Computed values

1. C7H9NOS (P2_1/c): r²SCAN+rVV10 electron effective mass for density of states calculations 4.3 m0, effective conduction band density of states (300 K) 2.2e+20 per cm³, E_CB2 − E_CB1 0.00 eV, effective hole mass 9.5 m0, hole density-of-states effective mass 14 m0, valence-band effective DOS at 300 K 1.3e+21 per cm³
2. monoclinic Gd2MoO6: r2SCAN electron effective mass for density of states calculations 11 m0, effective conduction band density of states (300 K) 9.2e+20 per cm³, ΔE to next CB (same spin) 0.01 eV, effective hole mass 2.8 m0, hole density-of-states effective mass 6.4 m0, valence-band effective DOS at 300 K 4.1e+20 per cm³
3. Rb2Li2SnO4 (C2/m): r2SCAN electron effective mass for density of states calculations 0.42 m0, effective conduction band density of states (300 K) 6.8e+18 per cm³, E_CB2 − E_CB1 2.51 eV, effective hole mass 2.6 m0, hole density-of-states effective mass 2.7 m0, valence-band effective DOS at 300 K 1.1e+20 per cm³
4. KBe2PuCl8 (R-3): r²SCAN+rVV10 electron effective mass for density of states calculations 12 m0, effective conduction band density of states (300 K) 1e+21 per cm³, ΔE to next CB (same spin) 0.00 eV, energy separation to the opposite-spin conduction band minimum 1.65 eV, hole density-of-states effective mass 16 m0, valence-band effective DOS at 300 K 1.6e+21 per cm³
5. VMoTe4 (P-6m2): r²SCAN+rVV10 electron effective mass for density of states calculations 1.9 m0, effective conduction band density of states (300 K) 6.7e+19 per cm³, ΔE to next CB (same spin) 0.69 eV, energy separation to the opposite-spin conduction band minimum 0.10 eV, effective hole mass 1.6 m0, hole density-of-states effective mass 1.4 m0
6. Hg3UTe2Br6 (C2/m): r²SCAN+U electron effective mass for density of states calculations 5.5 m0, effective conduction band density of states (300 K) 3.2e+20 per cm³, ΔE to next CB (same spin) 0.02 eV, energy separation to the opposite-spin conduction band minimum 0.10 eV, effective hole mass 3.5 m0, hole density-of-states effective mass 3.3 m0
7. Rb2LaCeTe4 (P2/m): r²SCAN+rVV10 electron effective mass for density of states calculations 16 m0, effective conduction band density of states (300 K) 1.6e+21 per cm³, ΔE to next CB (same spin) 0.00 eV, hole density-of-states effective mass 24 m0, valence-band effective DOS at 300 K 2.9e+21 per cm³, VB1–VB2 splitting in the spin channel of the VBM 0.80 eV
8. LiPd2O4 (Imma): r2SCAN electron effective mass for density of states calculations 1.4 m0, effective conduction band density of states (300 K) 4.3e+19 per cm³, ΔE to next CB (same spin) 0.00 eV, effective hole mass 6.9 m0, hole density-of-states effective mass 6.8 m0, valence-band effective DOS at 300 K 4.4e+20 per cm³
9. Cs3Pm2TmTe6 (C2/m): r²SCAN+rVV10 electron effective mass for density of states calculations 1.2 m0, effective conduction band density of states (300 K) 3.4e+19 per cm³, E_CB2 − E_CB1 0.27 eV, effective hole mass 0.54 m0, hole density-of-states effective mass 1.1 m0, valence-band effective DOS at 300 K 2.8e+19 per cm³
10. KMn4(PO4)3 (Pnma): r²SCAN+U electron effective mass for density of states calculations 0.52 m0, effective conduction band density of states (300 K) 9.5e+18 per cm³, ΔE to next CB (same spin) 0.38 eV, effective hole mass 4.2 m0, hole density-of-states effective mass 3.7 m0, valence-band effective DOS at 300 K 1.8e+20 per cm³
11. Ag2MgGeS4 (I-4): r2SCAN electron effective mass for density of states calculations 0.23 m0, effective conduction band density of states (300 K) 2.8e+18 per cm³, E_CB2 − E_CB1 1.33 eV, effective hole mass 2.0 m0, hole density-of-states effective mass 4.7 m0, valence-band effective DOS at 300 K 2.5e+20 per cm³
12. K2Ac2US6 (C2/m): r²SCAN+rVV10 electron effective mass for density of states calculations 6.4 m0, effective conduction band density of states (300 K) 4.1e+20 per cm³, ΔE to next CB (same spin) 0.05 eV, energy separation to the opposite-spin conduction band minimum 0.71 eV, effective hole mass 9.0 m0, hole density-of-states effective mass 7.7 m0
13. Li8N2Te (I4_1md): r2SCAN electron effective mass for density of states calculations 2.4 m0, effective conduction band density of states (300 K) 9.6e+19 per cm³, E_CB2 − E_CB1 0.46 eV, effective hole mass 3.0 m0, hole density-of-states effective mass 3.9 m0, valence-band effective DOS at 300 K 1.9e+20 per cm³
14. CeEuAgTe2Se (Cmcm): r²SCAN+rVV10 electron effective mass for density of states calculations 1.0 m0, effective conduction band density of states (300 K) 2.7e+19 per cm³, ΔE to next CB (same spin) 0.01 eV, energy separation to the opposite-spin conduction band minimum 0.14 eV, hole density-of-states effective mass 35 m0, valence-band effective DOS at 300 K 5.2e+21 per cm³
15. PZT 50/50 (R3m): r2SCAN electron effective mass for density of states calculations 3.8 m0, effective conduction band density of states (300 K) 1.9e+20 per cm³, E_CB2 − E_CB1 0.00 eV, effective hole mass 0.71 m0, hole density-of-states effective mass 1.8 m0, valence-band effective DOS at 300 K 6.3e+19 per cm³
16. V2OF5 (P1): r²SCAN+U electron effective mass for density of states calculations 12 m0, effective conduction band density of states (300 K) 1e+21 per cm³, ΔE to next CB (same spin) 0.02 eV, energy separation to the opposite-spin conduction band minimum 1.06 eV, effective hole mass 8.6 m0, hole density-of-states effective mass 6.1 m0